Calculated properties

CoUAs2 (space group P4/nmm, tetragonal) | DFT-LDA (remark: doubtful: it includes the strain energy of another functional's geometry) | formation energy: -0.54 eV/atom
Mn3Al (space group P4/mmm) | r2SCAN-L | formation energy: -0.07 eV/atom
UPdSb2 (space group P4/nmm) | HSE06 hybrid DFT (remark: doubtful: it includes the strain energy of another functional's geometry) | formation energy: -0.84 eV/atom
NbZr2HfO8 (space group I4/mmm, tetragonal) | DFT (PBEsol) | formation energy: -3.26 eV/atom
Pb6SiS8 (space group F-43m) | WC (remark: doubtful: it includes the strain energy of another functional's geometry) | formation energy: -0.41 eV/atom
Pu3Sn (space group P4mm) | rev-vdW-DF2 (remark: doubtful: it includes the strain energy of another functional's geometry) | formation energy: -0.48 eV/atom
NiPtBa2Se6 (space group Fm-3m, cubic) | r2SCAN meta-GGA | formation energy: -0.91 eV/atom
InAl3Zn4La4 (space group Pm, monoclinic) | HSE06 hybrid DFT | formation energy: -0.52 eV/atom
Ag3SbTe4 (space group C2/m) | DFT (PBEsol) | formation energy: -0.04 eV/atom
In2ZnGeO6 (space group P-6m2, hexagonal) | MS2 (remark: doubtful: it includes the strain energy of another functional's geometry) | formation energy: -1.55 eV/atom
ReTa4Se10 (space group Cm, monoclinic) | BEEF-vdW | formation energy: -0.70 eV/atom
FeK2O2F4 (space group C2/m, monoclinic) | HSE06 hybrid DFT | formation energy: -1.67 eV/atom
Ta2MgBa3S9 (space group P-3m1, trigonal) | r2SCAN meta-GGA | formation energy: -1.77 eV/atom
BeCd7S6Se2 (space group P3m1, trigonal) | HSE06 hybrid DFT | formation energy: -0.74 eV/atom
La4PTe2Se (space group P2/m, monoclinic) | LAK (remark: doubtful: it includes the strain energy of another functional's geometry) | formation energy: -1.89 eV/atom
Pb2Si5C5Sn2 (space group R3m, rhombohedral) | r2SCAN meta-GGA | formation energy: 0.47 eV/atom